compound, symmetry, case, theory, result
guanidinium tribromocadmate, No. 15, p-type transport, HSE06 with spin–orbit coupling, Seebeck coefficient at 900 K (doping 1e+18 per cm³) 773 μV/K; Seebeck coefficient at 900 K (doping 1e+19 per cm³) 575 μV/K; Seebeck coefficient at 900 K (doping 1e+20 per cm³) 376 μV/K; Seebeck coefficient at 900 K (doping 1e+21 per cm³) 174 μV/K
TiP-type zirconium monoarsenide, -, -, r2SCAN, mean on site force constant (Zr) 153 N/m; mean on site force constant (As) 176 N/m
Cs2Li2TiO4, No. 2, conduction electrons, HSE06 with spin–orbit coupling, Seebeck coefficient at 600 K (doping 1e+18 per cm³) -515 μV/K; Seebeck coefficient at 600 K (doping 1e+19 per cm³) -319 μV/K; Seebeck coefficient at 600 K (doping 1e+20 per cm³) -142 μV/K; Seebeck coefficient at 600 K (doping 1e+21 per cm³) -34 μV/K
MgGaF5, No. 20, -, r2SCAN, "rms displacement at 298 K (Mg, a) 0.079 Å; rms displacement at 298 K (Mg, b) 0.081 Å; rms displacement at 298 K (Mg, c) 0.078 Å; rms displacement at 298 K (Ga, a) 0.079 Å; rms displacement at 298 K (Ga, b) 0.070 Å; rms displacement at 298 K (Ga, c) 0.071 Å"